DFT results

The Cr_Al defect in α-Al2O3 (charge +1, spin 1, about C1 symmetry, nucleus: O with 1 Cr at 1.85 Å and 3 Al at 1.89 to 2.03 Å, 1.85 Å from the atom with the most spin) was studied in HSE, where its a_iso(¹⁷O) equals 2.89 MHz, its ¹⁷O dipolar hyperfine coupling T (A∥ = a_iso + 2T) equals -3.32 MHz, its quadrupolar coupling constant χ of oxygen-17 equals -2.94 MHz, its quadrupole asymmetry parameter equals 0.79, its net spin within the atom's Voronoi cell equals 0.009 electrons and its spin-up minus spin-down s occupation in the atom's PAW sphere equals -0.001 electrons.

Within PBEsol on HSE06 geometries, interstitial Ir in alpha-quartz SiO2 (P3221) (charge +2, spin 1/2, about C1 symmetry, nucleus: O with 2 Si at 1.68 to 1.70 Å and 1 Ir at 2.19 Å, 2.19 Å from the atom with the most spin) is found to have an a_iso(¹⁷O) of -2.64 MHz, a ¹⁷O dipolar hyperfine coupling T (A∥ = a_iso + 2T) of -1.01 MHz, a quadrupolar coupling constant χ of oxygen-17 of 6.39 MHz and a net spin within the atom's Voronoi cell of 0.005 electrons.

Sr on Hf's site next to W on Hf's site in HfZrO4 (Pc) (polar orthorhombic phase, Hf and Zr in alternate (001) planes, charge -2, spin 1, about C1 symmetry, nucleus: O with 2 Zr at 2.08 to 2.35 Å, 1 W at 2.12 Å and 1 Hf at 2.21 Å, 2.12 Å from the atom with the most spin) was studied in HSE, where its a_iso(¹⁷O) equals 0.83 MHz, its ¹⁷O dipolar hyperfine coupling T (A∥ = a_iso + 2T) equals 2.28 MHz, its quadrupolar coupling constant χ of oxygen-17 equals -2.86 MHz, its quadrupole asymmetry parameter equals 0.58, its net spin within the atom's Voronoi cell equals 0.045 electrons and its PAW-sphere p spin population of the atom equals 0.007 electrons.

Within PBEsol on HSE06 geometries, La on Zr's site next to Ti on Zr's site in monoclinic ZrO2 (P21/c) (charge -2, spin 1/2, about C1 symmetry, nucleus: O with 2 Zr at 2.03 to 2.06 Å and 1 Ti at 2.10 Å, 2.1 Å from the atom with the most spin) is found to have an a_iso(¹⁷O) of 2.65 MHz, a ¹⁷O dipolar hyperfine coupling T (A∥ = a_iso + 2T) of -1.23 MHz, a quadrupolar coupling constant χ of oxygen-17 of -0.44 MHz and a net spin within the atom's Voronoi cell of 0.009 electrons.

Within HSE, a Vac_O-Y_Hf pair in HfO2 (Pca21) (charge 0, spin 1/2, on the O site with 3 Hf at a mean 2.10 Å, about C1 symmetry, nucleus: O with 3 Hf at 2.02 to 2.21 Å, 4.02 Å from the atom with the most spin) (remark: the electron may be partly the host's own) is found to have an a_iso(¹⁷O) of -8.71 MHz, a ¹⁷O dipolar hyperfine coupling T (A∥ = a_iso + 2T) of -2.17 MHz, a quadrupolar coupling constant χ of oxygen-17 of 1.78 MHz, a quadrupole asymmetry parameter of 0.43, a net spin within the atom's Voronoi cell of 0.039 electrons and a spin-up minus spin-down s occupation in the atom's PAW sphere of 0.001 electrons.

A N_O-B_Mg pair in periclase (MgO) (charge +1, spin 1/2, about Cs symmetry, nucleus: O with 1 B at 1.41 Å and 4 Mg at 2.16 to 2.25 Å, 2.44 Å from the atom with the most spin, mean of 2 alike) was studied in HSE (remark: this charge is never the stable one), where its a_iso(¹⁷O) equals -5.29 MHz, its ¹⁷O dipolar hyperfine coupling T (A∥ = a_iso + 2T) equals -6.61 MHz, its quadrupolar coupling constant χ of oxygen-17 equals -4.08 MHz, its quadrupole asymmetry parameter equals 0.50, its net spin within the atom's Voronoi cell equals 0.034 electrons and its spin-up minus spin-down s occupation in the atom's PAW sphere equals 0.001 electrons.

A Vac_O-Y_Ge pair in quartz-type GeO2 (charge 0, spin 1/2, about C1 symmetry, nucleus: O with 2 Ge at 1.72 to 1.76 Å, 5.28 Å from the atom with the most spin) was studied in PBEsol on HSE06 geometries (remark: this charge is never the stable one), where its a_iso(¹⁷O) equals -3.68 MHz, its ¹⁷O dipolar hyperfine coupling T (A∥ = a_iso + 2T) equals -1.31 MHz, its quadrupolar coupling constant χ of oxygen-17 equals -7.58 MHz and its net spin within the atom's Voronoi cell equals 0.008 electrons.

Ti on Hf's site next to a vacancy of O in HfSiO4 (I41/amd) (charge +1, spin 1/2, about Cs symmetry, nucleus: O with 1 Si at 1.62 Å, 1 Ti at 2.02 Å and 1 Hf at 2.20 Å, 2.02 Å from the atom with the most spin) was studied in HSE, where its a_iso(¹⁷O) equals 6.07 MHz, its ¹⁷O dipolar hyperfine coupling T (A∥ = a_iso + 2T) equals -1.56 MHz, its net spin within the atom's Voronoi cell equals 0.015 electrons, its spin-up minus spin-down s occupation in the atom's PAW sphere equals -0.001 electrons and its PAW-sphere p spin population of the atom equals -0.001 electrons.